1. monoclinic KZn(O2)Cl3 (No. 14): r2SCAN+rVV10 net magnetic moment 0.29 μB/atom
2. orthorhombic Ta2VRh (No. 40): r2SCAN volume 15.8 Å³/atom
3. orthorhombic SrIrSb2 (No. 63): r2SCAN+rVV10 calculated band gap 0.00 eV
4. orthorhombic Ba3Sr2Ca3 (No. 59): r2SCAN net magnetic moment 0.01 μB/atom
5. trigonal ScTiSnC (No. 164): r2SCAN permittivity at 633 nm (ε1) 1.5, permittivity at 633 nm (ε2) 18
6. cubic double perovskite Cs2BiCuBr6: r2SCAN+rVV10 formation energy -1.27 eV/atom
7. tetragonal MgCoRh2 (No. 123): r2SCAN mean Bader basin volume (Mg) 5.1 Å³, mean Bader basin volume (Co) 10.6 Å³, mean Bader basin volume (Rh) 20.0 Å³
8. monoclinic C2H8NCl (No. 11): r2SCAN+rVV10 shifted to the HSE06 gap onset of direct absorption at 1 per μm 7.16 eV, calculated onset above band gap 0.03 eV, onset of direct absorption at 10 per μm 7.55 eV, direct absorption at 589 nm 0.00 per μm, efficiency of an ideal solar cell 0.5 μm thick by direct absorption 0.0 %
9. tetragonal Sr2GdRuO6 (No. 87), 99Ru Mössbauer effect: r2SCAN isomer shift against Ru metal (Ru) 0.09 mm/s, quadrupole coupling (Ru) 0.12 mm/s, field gradient Vzz (Ru) 1.51 ×10²¹ V/m², field gradient's asymmetry (Ru) 0.00
10. Li2HfN2 (P-3m1): r2SCAN formation energy -1.36 eV/atom
11. tetragonal LaIrPtGe2 (No. 129): r2SCAN permittivity at 633 nm (ε1) 1.8, permittivity at 633 nm (ε2) 15
12. Cu3Bi (Pm-3m): r2SCAN (remark: metallic, and in good metals electrons carry most of the heat) bulk over shear modulus 3.88, longitudinal sound speed 3.61 km/s, transverse sound speed 1.58 km/s, mean sound speed 1.79 km/s, Debye temperature 213 K, minimum lattice thermal conductivity 0.60 W/(m K)
13. tetragonal CsEuAg2Te4 (No. 99): r2SCAN+rVV10 volume 31.1 Å³/atom
14. rhombohedral La2MgTiO6 (lanthanum magnesium titanate) (No. 148): r2SCAN mean Bader basin volume (La) 17.6 Å³, mean Bader basin volume (Mg) 4.3 Å³, mean Bader basin volume (Ti) 6.6 Å³, mean Bader basin volume (O) 12.5 Å³
15. monoclinic Ag4Br2ClF2 (No. 12): r2SCAN formation energy -0.79 eV/atom
16. Li2SrPbO4 (I-42m): HSE06 calculated band gap 3.09 eV
17. orthorhombic YSc2Se3 (No. 71): r2SCAN elastic constant (C44) 24.4 GPa, elastic constant (C55) 86.3 GPa, elastic constant (C66) 24.6 GPa
18. monoclinic AgHfGe2O7 (No. 5): r2SCAN energy above hull 65 meV/atom, cohesive energy 5.35 eV/atom, density 6.22 g/cm³, formation energy with spin-orbit coupling -2.001 eV/atom
19. monoclinic ThPtH (No. 11): r2SCAN interband ε2 (0.5 eV) 35, interband ε2 (0.75 eV) 18, interband ε2 (1 eV) 12, interband ε2 (1.25 eV) 12, interband ε2 (1.5 eV) 14, interband ε2 (2 eV) 14
20. monoclinic Cs3CeBi2S6 (No. 12): r2SCAN+rVV10 shifted to the HSE06 gap onset of direct absorption at 1 per μm 4.75 eV, calculated onset above band gap 1.91 eV, onset of direct absorption at 10 per μm 4.95 eV, direct absorption at 589 nm 0.00 per μm, efficiency of an ideal solar cell 0.5 μm thick by direct absorption 1.9 %
21. monoclinic K2InNpBr6 (No. 14): r2SCAN+U quadrupole coupling size (In) 20.9 MHz, highest NQR line (In) 3.36 MHz
22. tetragonal CuO (copper monoxide) (No. 131): r2SCAN hole mass (in the ab plane) 1.7 m_e, hole mass (along c) 1.2 m_e; vs experimental value: CuO (monoclinic, C2/c): hole mass = 0.5 m_e (polycrystal, 4.2 K, polaron mass, photoexcited holes, 35 GHz, cyclotron resonance)
23. monoclinic SiSeS (No. 12): HSE06 calculated band gap 3.15 eV
24. NpIn3 (Pm-3m): r2SCAN electrons per atom (filled shells, In 5p) 1.8, band centre from the Fermi level (filled shells, In 5p) -2.93 eV